rev-vdW-DF2 run on WO₂ adsorbed on the silicon-terminated (112) face of tetragonal WSi₂ already covered with 12.1 oxygen atoms per square nanometer, 1.24 nm² cell (remark: the surface itself rearranges; the layer rearranges into a higher form than its reference, and a lower one may exist; an adsorbed state may be short-lived; may include a further rebuilding of the surface) finished: shortest W–Si bond length between adsorbate and surface = 2.49 Å, shortest W-W bond length at the adsorbate/surface interface = 3.12 Å, shortest O–Si bond length between adsorbate and surface = 1.72 Å, d_max(W-O) within the adsorbate = 1.85 Å